At the BEEF-vdW level, PtVTiS6 (Cm) (-3% biaxial strain in (010), no Poisson relaxation) shows a largest spin moment on one atom of 1.019 μB, an energy relative to the unstrained cell of 9.082 meV/atom and a mean in-plane stress, positive in tension of -2.309 GPa.
According to LAK, ZnCoBa2O2S2 (P3m1) (ε_biax = +1.2% in the (0001) plane) has a largest spin moment on one atom of 2.554 μB.
At the HSE level, OsY6O12 (R-3) shows a largest spin moment on one atom of 1.477 μB.
According to GGA-PBEsol, AlPtCoTi (F-43m) has a largest spin moment on one atom of 1.238 μB, a magnetocrystalline anisotropy (positive for an easy axis) of 0.000 meV/atom, a magnetocrystalline anisotropy per volume (positive for an easy axis) of 0.000 MJ/m³ and an orbital moment of the most magnetic element of 0.029 μB.
According to TASK, NiInLi2F8 (Cmmm) (at p = 6 GPa) has a largest spin moment on one atom of 2.213 μB.
According to HSEsol, ordered PuSe0.25S0.75 (Pm-3m) (ε_biax = +1.6% in the (001) plane) has a largest spin moment on one atom of 5.145 μB.
According to HSE, CoRuAcO6 (P312) has a largest spin moment on one atom of 1.688 μB.
According to r²SCAN, VInCaF6 (P312) (uniaxially strained by +2% along [0001], zero transverse strain) has a largest spin moment on one atom of 1.857 μB, an energy relative to the unstrained cell of -0.060 meV/atom and a uniaxial stress, positive in tension of 0.504 GPa.
According to LDA, AlCrF6 (Fm-3m) has a largest spin moment on one atom of 2.679 μB.
At the GGA-PBEsol level, Na2Mn3Cl8 (R-3m) (spins 120° order) shows a largest spin moment on one atom of 4.303 μB and an energy relative to the parallel start of -14.98 meV per Mn atom.
According to WC, NiRbCsBr5 (Imm2) (lattice fixed to that of CsRbNiCl5) has a largest spin moment on one atom of 0.681 μB.
In experiments on unstrained MnS2 (Pa-3), the ordered moment is 5 μB (for Mn, 4.2 K). At the rVV10 level, manganese disulphide (R-3m) (lattice fixed to that of TiS2) shows a largest spin moment on one atom of 2.927 μB.